DFT results

We ran RPBE on Si diffusion along the Σ9 (221)[1-10] symmetric tilt grain boundary in fcc Rh (remark: the same calculation in r2SCAN missed its lab check) and found that its segregation energy referenced to the solute's lowest-energy site in bulk Rh (negative values favor segregation) is -0.54 eV.